[HSE06-D3(BJ)//r2SCAN+rVV10 with a CCSD(T) cluster correction] Si(100)-(2×1), with one Cl on each dimer atom, etch step (*Si)2(*SiCl)SiCl + H(g) → (*Si)(*SiCl)SiHCl + *Si• (H• breaking the Si-Si back bond), 1.18 nm² cell (remark: this method missed its lab check on barriers; semilocal DFT tends to lower or remove radicals' barriers; the saddle may be that of another motion): activation barrier (from the adsorbed state) = 0.03 eV, transition-state energy (relative to the separated reactants) = 0.01 eV, reverse barrier = 0.82 eV, overall barrier (largest rise from any state to a later one) = 0.03 eV
[HSE06-D3(BJ)//r2SCAN+rVV10] (111)-oriented germanium in which every top surface atom carries one H atom, etch step (*Ge)GeBr3 + HCl(g) → *GeH + GeBr3Cl(g) (HCl breaking the last Ge-Ge back bond), 1.25 nm² surface cell (remark: r2SCAN+rVV10 missed its lab check on barriers; a barrierless path may exist): activation barrier (from the adsorbed state) = 2.48 eV, transition-state energy (relative to the separated reactants) = 2.20 eV, reverse barrier (from the adsorbed products) = 1.96 eV, overall barrier (largest rise from any state to a later one, desorption included) = 2.48 eV
[RPBE//r2SCAN+rVV10] clean InP(111)A-(2×2) surface, reaction Zn(CH3)2(g) → ZnCH3* + CH3* (dissociative adsorption; ZnCH3 goes to the P atom and CH3 to the In atom) at two bonded surface atoms (bare In and bare P), 1.80 nm² surface cell (remark: r2SCAN+rVV10 missed its lab check on barriers): activation barrier (from the adsorbed state) = 0.19 eV, transition-state energy (relative to the separated reactants) = 0.43 eV, reverse barrier = 1.31 eV, overall barrier (largest rise from any state to a later one) = 0.43 eV
[HSE06-D3(BJ)//r2SCAN+rVV10] OH-terminated α-cristobalite SiO2(101), 4.9 single SiOH/nm², reaction O-WCl4* + Si2H6 → O-WHCl3* + SiH2(SiH3)Cl (ligand swap with a co-reactant; following O-H* + WCl5 → O-WCl4* + HCl; the grafted W is bonded to one O and one OH of the surface), 1.63 nm² surface cell (remark: not checked against measurements; the reference surface relaxed to a lower form): activation barrier (from the adsorbed state) = 0.82 eV, transition-state energy (relative to the separated reactants) = 0.36 eV, reverse barrier (from the adsorbed products) = 0.77 eV, overall barrier (largest rise from any state to a later one, desorption included) = 0.82 eV